Simulation summary

Calculations on a random alloy of Ca0.125Y0.875VO3 (Pnma) with r2SCAN+U yield an alloy mixing energy E_mix of 0.4 meV/atom, a regular-solution interaction parameter of 0.018 eV per shared site, a net magnetic spin moment μ_spin of 0.38 μB/atom, a crystallographic density Dx of 5.38 g/cc and a volume in excess of the Vegard's law prediction of -0.1 %. With r2SCAN, we obtain for NbCrP(001) (Pnma, orthorhombic) (top layer Nb, then P) a displacement of surface niobium atoms away from the middle of the slab of -0.17 Å. With r2SCAN+rVV10, we obtain for the (110) surface of MgAu2F8 (C2/m) (ending in F over AuF) an energy of occupied surface states above the valence band maximum of 0.22 eV and a mean in-plane tensile surface stress of -0.3 N/m. Calculations on Cs2H2SiP4O14(001) (P-1, triclinic) (top layer Cs, then O and O) with r2SCAN yield a surface energy γ of 0.21 J m⁻². With r2SCAN+rVV10, we obtain for the (100) surface of C9H11ClCuN6 (Pmn21) (ending in H over H, CN, 2 C, 2 H, N and CuC3N2H3Cl) a displacement of surface hydrogen atoms away from the middle of the slab of 0.03 Å. With r2SCAN+U, we obtain for SrV3O8(101) (C2/m, monoclinic) (top layer 2 O, then 2 O and V) a mean in-plane tensile surface stress of 1.7 N/m. With r2SCAN+rVV10, we obtain for ordered In0.75Al0.25Sb(101) (I-42m, tetragonal) (top layer half a layer of In, then Sb) a mean in-plane tensile surface stress of 1.7 N/m. With HSE06, we obtain for As on N's site next to interstitial Be in wurtzite GaN (P63mc) (remark: the host may rearrange around As_N–Be_i(0)) a magnetic moment (q = 0) of 0 μ_B. With r2SCAN, we obtain for Ce2O2Te(103) (I4/mmm, tetragonal) (top layer O, then Ce, from the bulk band edges) an ionization potential of 2.86 eV. With r2SCAN with HSE06 band edges, we obtain for a copper monovacancy (VCu) in CuGaOS (P2_1/c, monoclinic) (in the growth that favours it most) an E_form at the VBM (q = 0) of 0.71 eV and an E_form at the VBM (q = -1) of 0.84 eV. With r2SCAN, we obtain for the (100) surface of SrHfGe2O7 (C2) (ending in GeO over O, from the bulk band edges) an electron affinity of 3.54 eV. Calculations on an indium self-interstitial (In_i) in RbIn5S8 (C2/m, monoclinic) with HSE06 yield a (+3/+1) CTL above the VBM of 1.69 eV and a (+3/+1) CTL below the CBM of 0.64 eV. Calculations on S on F's site in BiB2O4F (P32) with HSE06 yield a (0/-1) CTL above the VBM of 2.25 eV and a (0/-1) CTL below the CBM of 3.70 eV. Calculations on a substitutional magnesium impurity at the copper site (MgCu) in CuScHfSe4 (Imma, orthorhombic) with HSE06 (remark: further charges may be stable) yield a (+1/0) CTL above the VBM of 0.59 eV and a (+1/0) CTL below the CBM of 0.00 eV. Calculations on a substitutional fluorine impurity at the selenium site (FSe) in Cu3In2GaSe6 (C2, monoclinic) (site 4c at 0.23 0.38 0.49) with r2SCAN with HSE06 band edges (remark: further charges may be stable) yield a (+1/-1) CTL above the VBM of 0.88 eV and a (+1/-1) CTL below the CBM of 0.07 eV. Calculations on substitutional iodine (IGe) in diamond-cubic Ge (in the growth that favours it most) with r2SCAN with HSE06 band edges (remark: further charges may be stable) yield an E_form at the VBM (q = +3) of 4.24 eV, an E_form at the VBM (q = +2) of 4.02 eV, an E_form at the VBM (q = +1) of 4.33 eV, an E_form at the VBM (q = 0) of 4.71 eV, an E_form at the VBM (q = -1) of 5.49 eV and an E_form at the VBM (q = -2) of 6.12 eV.